compound, space group, system, functional, average DOS within approximately ±0.4 eV of the Fermi level [states/eV per atom]
Hf4Co7Ge6, "Im-3m, #229", "lead at the germanium position (PbGe), on 1 of 12 sublattice sites", PBEsol, 0.536
PdZn3, "C2/m, #12", -, r2SCAN+rVV10, 0.269